DFT results

Calculations on an O vacancy with added 2 F near the interface of SiO2 on the polar faces of 4H-SiC (5.0 Å into a-SiO2 from interface 1, SiO2/4H-SiC(0001) (Si face)) with HISS (remark: one site in one model; not checked against measurements) yield a total detachment energy of 2 F to free atoms at unchanged charge state 0 of 11.80 eV, a binding energy (positive if bound) relative to 2 free F atoms (Fermi level at the VBM of 4H-SiC) of 11.02 eV, a binding energy (positive if bound) relative to 2 free F atoms (Fermi level at mid-gap of 4H-SiC) of 11.80 eV and a binding energy (positive if bound) relative to 2 free F atoms (Fermi level at the CBM of 4H-SiC) of 11.80 eV.
Calculations on an O vacancy with added 2 F near the interface of HfO2/SiO2 on Si(001) (0.1 Å inside the amorphous SiO2 layer from interface 1, the top (001) Si face) with HSE06 (remark: one site in one model; not checked against measurements) yield a total detachment energy of 2 F to free atoms at unchanged charge state 0 of 9.30 eV, a binding energy of 2 F atoms with respect to free atoms, positive for bound, Fermi level at the Si valence-band edge of 9.30 eV, a binding energy relative to 2 free F atoms (positive if bound), Fermi level at mid-gap of Si of 9.30 eV and a dissociation energy into 2 free F atoms, Fermi level at the CBM of Si of 9.30 eV.
Calculations on oxygen vacancy with 2 incorporated fluorine atoms near the interface of amorphous HfO2 on amorphous InGaZnO4 (5.7 angstroms inside the HfO2 (amorphous) from interface 1) with r²SCAN (remark: one site in one model; a lower structure may be missing; includes a wider rearrangement of the stack; not checked against measurements) yield a total detachment energy of 2 F to free atoms at unchanged charge state +2 of 6.29 eV and an E_b relative to 2 free F atoms (positive if bound), E_F at the VBM of a-InGaZnO4 of 6.29 eV.
Calculations on oxygen vacancy with 2 incorporated fluorine atoms near the interface of amorphous SiO2 on amorphous InGaZnO4 (6.3 angstroms inside the InGaZnO4 (amorphous) from interface 2) with HISS (remark: one site in one model; its depth differs with its charge; not checked against measurements) yield a total detachment energy of 2 F to free atoms at unchanged charge state 0 of 10.10 eV.
Calculations on an O vacancy with added 2 F near the interface of amorphous La2O3 on amorphous SiO2 (1.8 Å into the amorphous La2O3 from interface 1) with r²SCAN (remark: one site in one model; a nearby site is lower; a lower state of another sort isn't counted; includes a wider rearrangement of the stack; not checked against measurements) yield a total detachment energy of 2 F to free atoms at unchanged charge state +1 of 11.76 eV.
With HISS, we obtain for the V_N + 2F defect close to the interface of Si3N4 on the polar faces of GaN (1.4 Å into the GaN from its (0001) gallium-face interface with Si3N4 (interface 1)) (remark: one site in one model; the defect moves or rebonds away from this site; not checked against measurements) a total detachment energy of 2 F to free atoms at unchanged charge state +1 of 9.00 eV, a total detachment energy of 2 F to free atoms at unchanged charge state 0 of 8.68 eV, a binding energy relative to 2 free F atoms (positive if bound), Fermi level at the VBM of GaN of 7.27 eV and an energy released on binding 2 free F atoms, E_F at mid-gap of GaN of 9.00 eV.